Computed values

According to r2SCAN, the (100) surface of NbPd7 [I4/mmm] (3.9 Å film) has a workfunction of 4.88 eV.
At the PBEsol level, the (100) surface of MoNi2Si2 [P4/mbm] (6.7 Å film) shows a workfunction of 5.16 eV.
According to PBEsol, the cubic TaH<sub>2</sub> (111) surface [Fm-3m, #225] (5.2 Å thick film) has a workfunction of 4.43 eV.
At the PBEsol level, the (100) surface of MoRh4Pt4 [I4/mmm] (4.1 Å film) shows a workfunction of 5.31 eV.
According to r2SCAN, the hexagonal ordered Sc<sub>2</sub>In<sub>0.5</sub>Al<sub>0.5</sub> (11-20) surface [P-6m2, #187] (9.8 Å thick film) has a workfunction of 3.78 eV.
According to HSE06, the monoclinic CrPtNi<sub>3</sub> (100) surface [C2/m, #12] (19.0 Å thick film) has a workfunction of 4.39 eV.
According to HSE12s, a sheet of Ta<sub>2</sub>S (remark: doubtful) has a workfunction of 3.66 eV.
According to PBEsol, the orthorhombic Hf<sub>2</sub>N (001) surface [Pnnm, #58] (9.6 Å thick film) has a workfunction of 3.36 eV.
According to HSE06+D3(BJ), a sheet of monoclinic V<sub>2</sub>Te<sub>3</sub> [C2/m, #12] (thickness of 2 layers) has a workfunction of 4.70 eV.
At the r2SCAN+rVV10 level, the hexagonal Zr<sub>3</sub>Ni<sub>4</sub>Si<sub>2</sub> (10-10) surface [P-62m, #189] (10.9 Å thick film) shows a workfunction of 3.89 eV.
At the HSE06 level, the (10-10) surface of La3Bi2Se [P-3m1] (11.7 Å film) shows a workfunction of 3.10 eV.
According to BEEF-vdW, the hexagonal Ba<sub>2</sub>Cu<sub>6</sub>P<sub>3</sub> (10-10) surface [P-62m, #189] (20.0 Å thick film) (remark: doubtful: the cells may differ in a second way, such as a distortion that only some of them made, so their differences needn't come from the stated change) has a workfunction of 2.90 eV.
At the MS0 level, the (001) surface of Ti4O5 [I4/m] (8.3 Å film) shows a workfunction of 1.94 eV.
According to r2SCAN+SOC, the orthorhombic Pt<sub>5</sub>In<sub>2</sub> (010) surface [Cccm, #66] (12.2 Å thick film) has a workfunction of 4.84 eV.
According to HSE06, the tetragonal La<sub>4</sub>Sc (101) surface [I4/mmm, #139] (7.2 Å thick film) has a workfunction of 2.79 eV.
According to TASK, the (001) surface of Hf2CuGe2 [C2/m] (8.6 Å film) has a workfunction of 3.43 eV.
According to HSE06, the tetragonal Cu<sub>2</sub>SiSe<sub>4</sub> (101) surface [I-42m, #121] (9.5 Å thick film) has a workfunction of 5.85 eV.
According to PBEsol, the trigonal Pd<sub>2</sub>Ga<sub>2</sub>Al (10-10) surface [P-3m1, #164] (11.0 Å thick film) has a workfunction of 4.68 eV.
According to HSE06, the trigonal Pt<sub>2</sub>ZnGe<sub>2</sub> (10-10) surface [P-3m1, #164] (11.2 Å thick film) has a workfunction of 4.78 eV.
According to LDA, the trigonal Pd<sub>2</sub>AuCuSn<sub>4</sub> (11-20) surface [P-3m1, #164] (10.3 Å thick film) has a workfunction of 4.66 eV.
At the PBEsol level, the (100) surface of Cr2NiB2 [Immm] (10.6 Å film) shows a workfunction of 4.72 eV.
According to r2SCAN, the cubic ScHfIrCu (110) surface [F-43m, #216] (4.5 Å thick film) has a workfunction of 3.64 eV.
At the r2SCAN level, the orthorhombic ZrRuIn (110) surface [Cmcm, #63] (8.1 Å thick film) shows a workfunction of 3.32 eV.
At the HSE06 level, the (0001) surface of V4Cr2Mn3 [P-3m1] (14.9 Å film) shows a workfunction of 4.17 eV.